r2SCAN run on A-type La2O3, Sr incorporated on the La sublattice (SrLa), defect charge of -1 (remark: such values missed their lab check, which had only other elements) finished: mean La 3d BE shift vs. defect-free bulk in the initial-state approximation (3 atoms 3.8 Å from the defect centre, lower-valued of 2 groups at this distance) = -0.15 eV, initial-state ΔE_B(La 3d) w.r.t. perfect crystal (avg. of 3 atoms at r = 3.8 Å from defect center, higher-valued of 2 site types at this r) = -0.06 eV, ΔE_B(La 3d) w.r.t. perfect bulk (initial-state approx., 1 atom, 3.9 Å from defect center) = -0.14 eV, ΔE_B(La 3d) w.r.t. perfect bulk (initial-state approx., 1 atom, 5.4 Å from defect center) = -0.16 eV